DFT results

Task: estimate the mBEEF result for cubic ordered Na$_{0.125}$Li$_{0.875}$ (Im$\bar{3}$m, No. 229).
Answer: volume 20.8 Å³/atom

Q: What does DFT-HSE06 give for a gallium dopant on a silicon site (site 10 of 10) in monoclinic SnSi$_{10}$C (Pm, No. 6) (1 out of 40) (remark: doubtful: it includes the strain energy of another functional's geometry)?
A: The substitution energy is 0.61 eV.

Q: What does DFT-r2SCAN give for a monoclinic SrAg$_{3}$Ga$_{2}$(110) slab (C2/m, No. 12) (12.4 Å thick)?
A: The work function is 3.26 eV.

Q: What does v2-sregTM give for the (110) surface of HfNb2CN2 (I4mm) (6.7 Å film)?
A: The calculated band gap is 0.00 eV.

Task: estimate the DFT-PBEsol result for tetragonal Sr$_{2}$Pt$_{4}$Zn$_{3}$Al (P$\bar{4}$m2, No. 115).
Answer: energy of formation -0.72 eV/atom

Task: estimate the DFT-HSE06 result for orthorhombic ordered Ga$_{0.375}$Al$_{0.625}$P (Amm2, No. 38).
Answer: calculated widest gap near the Fermi level 2.254 eV and calculated gap between filled and empty levels 2.254 eV

Task: estimate the DFT-r2SCAN result for Ag2In9Pb (C2/m) (far pair).
Answer: shortest distance between the two Pb atoms 3.644 Å

Q: What does DFT-PBEsol give for a lead dopant on a bismuth site in tetragonal Ba$_{2}$Bi (I4/mmm, No. 139) (1 out of 10) (remark: doubtful: the average over energy may be far from the value at the Fermi level itself, and can even change the other way)?
A: The density of states within about 0.4 eV of the Fermi level is 0.602 states/eV per atom.